With r2SCAN, we obtain for B on Ga's site next to interstitial Be in wurtzite GaN [P63mc] (charge +2, Cs symmetry, local vibrational mode: the 13th highest of 13, mostly of atoms other than the defect's B and Be, in a phonon gap) (remark: its lab check passed, but had no case like this) a harmonic vibrational frequency shift on substituting ¹⁰B for the defect's ¹¹B of 1.0 cm-1. Calculations on an oxygen-on-phosphorus substitution adjacent to an oxygen-on-phosphorus substitution (O_P–O_P) in zinc-blende indium phosphide (charge 0, C2v symmetry, local vibrational mode: the 4th highest of 5, shared by the defect's O and O) with r2SCAN yield a change in harmonic vibrational wavenumber when oxygen-18 replaces both oxygen-16 atoms of the defect of -17.8 cm-1. With r2SCAN, we obtain for interstitial N next to interstitial N in wurtzite AlN [P63mc] (charge +1, C1 symmetry, local vibrational mode: the highest of 3, shared by the defect's N and N) a change in harmonic vibrational wavenumber upon ¹⁵N labeling of both ¹⁴N atoms in the defect of -37.9 cm-1.